{"formula": "alpha-ThSi2-type LaGe2", "sg": "I4_1/amd, No. 141", "xc": "PBE+D3", "remark": "doubtful: it includes the strain energy of another functional's geometry", "formation energy [eV per atom]": -0.70}
{"formula": "GaS", "case": "free-standing 2D crystal", "xc": "PBE+D3(BJ)", "formation energy [eV per atom]": -0.68}
{"formula": "CsSnBrCl2 perovskite", "sg": "P4/mmm, No. 123", "xc": "PET-OMAD-S (machine-learned potential)", "formation energy [eV per atom]": -1.43}
{"formula": "LaScTaNbO8", "sg": "I-4, No. 82", "case": "(1,1) superlattice", "xc": "revPBE", "remark": "doubtful: it includes the strain energy of another functional's geometry", "formation energy [eV per atom]": -2.90}
{"formula": "CoNi3Al4Si4", "sg": "Cm, No. 8", "case": "(2,2) superlattice", "xc": "PBE", "remark": "doubtful: it includes the strain energy of another functional's geometry", "formation energy [eV per atom]": -0.45}
{"formula": "NiCuAl", "sg": "P3m1, No. 156", "xc": "PW91", "formation energy [eV per atom]": -0.15}
{"formula": "WS2", "case": "sheet", "xc": "r2SCAN", "remark": "doubtful: it includes the strain energy of another functional's geometry", "formation energy [eV per atom]": -0.89}
{"formula": "ordered LiAlPI0.5Br0.5", "sg": "P3m1, No. 156", "case": "(1,1) superlattice", "xc": "PBEsol", "formation energy [eV per atom]": -0.19}
{"formula": "Ga2AlAs3", "sg": "P3m1, No. 156", "xc": "LAK", "remark": "doubtful: it includes the strain energy of another functional's geometry", "formation energy [eV per atom]": -0.51}
{"formula": "SnMoNi6", "sg": "P2_1/m, No. 11", "case": "(2,2) superlattice", "xc": "LDA", "formation energy [eV per atom]": -0.16}
{"formula": "InGaS2", "case": "sheet", "xc": "PBE+D3", "formation energy [eV per atom]": -0.58}
{"formula": "NaCl", "xc": "PBEsol", "formation energy [eV per atom]": -1.85, "experiment": "formation enthalpy -411 kJ/mol (298 K, bomb calorimetry)"}
{"formula": "TiN", "xc": "PBE", "remark": "doubtful: it includes the strain energy of another functional's geometry", "formation energy [eV per atom]": -1.71, "experiment": "formation enthalpy -337.86 kJ/mol, or -1.7508 eV/atom (298 K)"}
{"formula": "FeBr2", "case": "free-standing 2D crystal", "xc": "PBE", "remark": "doubtful: it includes the strain energy of another functional's geometry", "formation energy [eV per atom]": -0.53}
{"formula": "La2Pt4AlGeSi2", "sg": "P2_1/m, No. 11", "case": "(2,2) superlattice", "xc": "MACE-MPA-0 (machine-learned potential)", "formation energy [eV per atom]": -1.08}
{"formula": "ZrWN2", "sg": "P-6m2", "xc": "revTPSS", "remark": "doubtful: it includes the strain energy of another functional's geometry", "formation energy [eV per atom]": -0.95}
{"formula": "Pb2Si2CGe3", "sg": "Pmm2", "xc": "LDA", "remark": "doubtful: it includes the strain energy of another functional's geometry", "formation energy [eV per atom]": 0.38}
{"formula": "CoRhNi2Cu2", "sg": "Pmm2", "case": "2 + 2 superlattice", "xc": "PBEsol", "formation energy [eV per atom]": 0.10}
{"formula": "RbLiSe", "sg": "P4/nmm, No. 129", "xc": "PBEsol", "formation energy [eV per atom]": -1.20}
{"formula": "ordered GaP0.25As0.25Sb0.5", "sg": "Cm, No. 8", "xc": "PBEsol", "formation energy [eV per atom]": -0.18}
{"formula": "ordered PbCdSeTe0.5S0.5", "sg": "Pm, No. 6", "case": "(1,1) superlattice", "xc": "PET-OMAD-S (machine-learned potential)", "formation energy [eV per atom]": -0.45}
{"formula": "ordered Cd0.5Zn0.5Te", "sg": "P3m1, No. 156", "xc": "MACE-MPA-0 (machine-learned potential)", "formation energy [eV per atom]": -0.48}
{"formula": "TiMo2RuCN", "sg": "Imm2, No. 44", "case": "(1,1) superlattice", "xc": "revPBE", "remark": "doubtful: it includes the strain energy of another functional's geometry", "formation energy [eV per atom]": -0.25}
{"formula": "Co2NiPdGeSi3", "sg": "Pm, No. 6", "case": "(1,1) superlattice", "xc": "LDA", "formation energy [eV per atom]": -0.56}